crystal; symmetry; case; method; remark; result
monoclinic TiPtSSe3; Pm, #6; +1.5% (100) biaxial strain, out-of-plane dimension fixed; BEEF-vdW; -; calculated bandgap 0.39 eV
rhombohedral CaGeTe2; R-3m, #166; -; PBEsol; -; "C13 34.95 GPa; C33 77.47 GPa; C44 43.19 GPa; Poisson's ratio (Hill) 0.238; longitudinal sound velocity vl (polycrystalline) 4.029 km/s; transverse elastic wave velocity in the polycrystal 2.361 km/s"
tetragonal BaBiO2Cl; I4mm, #107; -; r²SCAN; -; average volume per atom 21.8 Å^3/atom
tetragonal SiS2; I-42d; -; HSE06; -; calculated bandgap 4.20 eV
tetragonal MgLu3Y2; P4/mmm, #123; -; HSE06; -; formation energy 0.00 eV/atom
Mg2Ru2O8ClF; Cm; -; r²SCAN; doubtful: two programs disagree under PBEsol; "lattice constant a 8.523 angstrom; interaxial angle β in the conventional cell 114.4 degrees"
cubic Ta3Ru; Fm-3m, #225; keeping the Ta3Nb lattice; HSEsol; -; "electronic DOS in a window of about ±0.2 eV centered on the Fermi energy 0.630 states/eV per atom; ⟨vF⟩ 4.655 10⁵ m/s"
InBNP; R3m; at 15 GPa; HSE06; -; average volume per atom 12.6 Å^3/atom
Ni2Ge; P63/mmc; -; HSE12+SOC; without LO-TO splitting; ω_max(Γ) 303 1/cm
monoclinic YCuSnSe2S; Cc, #9; under biaxial strain of +2.4% in the (100) plane; optB86b-vdW; -; calculated direct gap Eg,dir 1.300 eV
tetragonal GaP; P42/mnm, #136; -; r²SCAN; -; maximum zone-centre phonon frequency ω_max of the modelled cell 398.8 1/cm
orthorhombic GaPO4; Cmcm, #63; keeping the GaVO4 lattice; r²SCAN; without LO-TO splitting; ω_max(Γ) 1073 1/cm
orthorhombic Hg3Ag; Cmmm, #65; -; PET-OMat-S (machine-learned potential); -; average volume per atom 24.0 Å^3/atom
trigonal SnCdTe2; P3m1, #156; -; HSE06; -; calculated direct gap Eg,dir 0.449 eV
MgZnPbSnSe4; P2/m; -; HSE06; -; calculated bandgap 0.00 eV
monoclinic Zn3BiI3; Pm, #6; -; HSE12s; -; average volume per atom 36.7 Å^3/atom